DFT results

Q: What does r2SCAN give for niobium replacing silicon at the Shockley partial of 90° character in Si in Fd-3m (Burgers vector 1/6⟨112⟩, line along ⟨110⟩, glide plane (111), core structure: glide set, with the double-period reconstruction, one defect per 15.4 Å of line)?
A: The nearest-neighbour distance of Nb in the bulk, charge state 0 is 2.51 angstrom, the Lowdin charge of Nb, bulk defect in charge state 0 is 0.60 e, the Hirshfeld magnetic moment of Nb in the bulk in charge state 0 is 0.73 Bohr magnetons and the defect-induced volume change upon relaxation in the bulk, charge 0 is 10.0 Å³.

Q: What does r2SCAN give for an extra Nb atom in amorphous Si3N4 (charge +3, mean over cells' lowest sites) (remark: this method missed its lab check; a learned potential made the glass; the guest binds to a flaw of the glass in some cells)?
A: The distance from Nb to its nearest neighbor is 1.99 angstrom.